Computed values

N-vacancy defect near the interface between Al2O3 and GaN(0001) (in GaN, 0.9 Å from interface 2 (GaN (000-1), N face, against Al2O3), 1 Al + 3 Ga neighbours) was studied in HSE06 (remark: one site in one model; not converged with the cell's size; this method missed its lab check), where its transition level above valence band of GaN (+3/+1) equals 0.78 eV, its transition level below conduction band of GaN (+3/+1) equals 2.43 eV, its transition level above valence band of amorphous Al2O3 (+3/+1) equals 2.23 eV and its transition level below conduction band of amorphous Al2O3 (+3/+1) equals 3.20 eV.
an N vacancy near the SiO2/polar-GaN interfaces (GaN (0001) Ga-face against SiO2, interface 1, 1.3 Å into GaN, site bonded to 4 Ga) was studied in r2SCAN (remark: one site in one model; the defect moves or rebonds away from this site; includes a wider rearrangement of the stack; not converged with the cell's size; the same calculation in HSE06 missed its lab check), where its transition level above valence band of GaN (+3/+1) equals 1.22 eV.